DFT results

- amorphous Ga-Zn-O with Ga:Zn = 1:1, O vacancy holding one H (charge 0; as H on metal; the missing O was bonded to 2 Ga and 1 Zn; nearest metals Ga at 1.9 Å, Ga at 2.0 Å, Zn at 3.4 Å, Ga at 3.7 Å and Ga at 3.7 Å): LAK on r2SCAN geometries (remark: not checked against measurements; a learned potential made the glass; this form is never the stable one in HSE06) standard deviation of the full EPR spectrum due to In, Ga and H hyperfine splittings 1.8 mT, standard deviation of the complete electron paramagnetic resonance line shape from hyperfine coupling to all indium, gallium and hydrogen nuclei but the single largest contributor 1.4 mT, spin-density participation ratio normalised to a cell of about 160 atoms 0.036
- Ga2O3 (amorphous), O vacancy with one H 2.1 Å away (charge 0; as H on metal; the missing O was bonded to 3 Ga; the metals nearest to the vacant site are Ga at 1.1 Å, Ga at 1.8 Å, Ga at 3.0 Å, Ga at 3.5 Å and Ga at 3.7 Å): HSE06 on r2SCAN geometries (remark: not checked against measurements; a learned potential made the glass; this form is never the stable one in HSE06) standard deviation of the full EPR spectrum due to In, Ga and H hyperfine splittings 41.4 mT, standard deviation of the complete electron paramagnetic resonance line shape from hyperfine coupling to all indium, gallium and hydrogen nuclei but the single largest contributor 7.4 mT, spin-density participation ratio normalised to a cell of about 180 atoms 0.035
- amorphous oxide with a metal composition of In:Ga:Zn = 1:2:1, O vacancy holding one H (charge 0; with one electron trapped on metals): LAK on r2SCAN geometries (remark: not checked against measurements; a learned potential made the glass; such forms are almost never the stable ones; some sites may ionize in a larger cell; some sites have a separate and much higher structure than the next lower charge's) second-moment width √M_2 of the whole EPR spectrum from In, Ga and H hyperfine couplings (mean value for 21 sites) 314.1 mT, square root of the second central moment of the full In, Ga and H EPR hyperfine pattern, minimum over 21 sites 59.8 mT, maximum standard deviation of the full EPR spectrum due to In, Ga and H hyperfine coupling among 21 sites 883.3 mT, 1σ spread over 21 sites in the rms width of the full EPR spectrum due to In, Ga and H hyperfine splittings 247.9 mT
- InGaZnO4 (amorphous), O vacancy holding one H (charge 0; as H on metal; the missing O was bonded to 1 Ga and 2 Zn; nearest metals Ga at 1.9 Å, Zn at 1.9 Å, Zn at 2.2 Å, Zn at 3.4 Å and Ga at 3.8 Å): HSE06 on r2SCAN geometries (remark: not checked against measurements; a learned potential made the glass; it may ionize in a larger cell; this form is never the stable one in HSE06) standard deviation of the full EPR spectrum due to In, Ga and H hyperfine splittings 149.1 mT, standard deviation of the complete electron paramagnetic resonance line shape from hyperfine coupling to all indium, gallium and hydrogen nuclei but the single largest contributor 22.2 mT, spin-density participation ratio normalised to a cell of about 170 atoms 0.022
- amorphous oxide with a metal composition of In:Ga:Zn = 2:1:2, O vacancy holding one H (charge 0; with one electron trapped on metals): r2SCAN (remark: not checked against measurements; a learned potential made the glass; such forms are almost never the stable ones; some sites may ionize in a larger cell; some sites have a separate and much higher structure than the next lower charge's) second-moment width √M_2 of the whole EPR spectrum from In, Ga and H hyperfine couplings (mean value for 12 sites) 335.5 mT, square root of the second central moment of the full In, Ga and H EPR hyperfine pattern, minimum over 12 sites 59.0 mT, maximum standard deviation of the full EPR spectrum due to In, Ga and H hyperfine coupling among 12 sites 669.9 mT, 1σ spread over 12 sites in the rms width of the full EPR spectrum due to In, Ga and H hyperfine splittings 223.2 mT
- amorphous oxide with a metal composition of In:Ga:Zn = 2:1:3, O vacancy with one H 2.1 Å away (charge 0; as H on metal; the missing O was bonded to 2 In, 1 Ga and 1 Zn; the metals nearest to the vacant site are In at 1.7 Å, In at 1.8 Å, Ga at 2.5 Å, Zn at 2.6 Å and Zn at 3.2 Å): HSE06 on r2SCAN geometries (remark: not checked against measurements; a learned potential made the glass; this form is never the stable one in HSE06) standard deviation of the full EPR spectrum due to In, Ga and H hyperfine splittings 282.4 mT, standard deviation of the complete electron paramagnetic resonance line shape from hyperfine coupling to all indium, gallium and hydrogen nuclei but the single largest contributor 157.7 mT, spin-density participation ratio normalised to a cell of about 160 atoms 0.051